hybrid DFT (HSE06) predicts that an As atom (bonded to 1 As at 2.48 Å, 2 Ga at 2.49 to 2.57 Å and 1 Al at 2.72 Å; 2.5 Å from the defect's centre; 0.9 Å into the GaAs from the interface) at an As dangling bond (backed by two Ga and one Al) (charge +1; 1.0 Å into the GaAs from the interface) in a stack of Al2O3 on arsenic-terminated (001) GaAs (remark: one small model of the interface) has an IAO partial charge on As in the ground state of -0.06 e.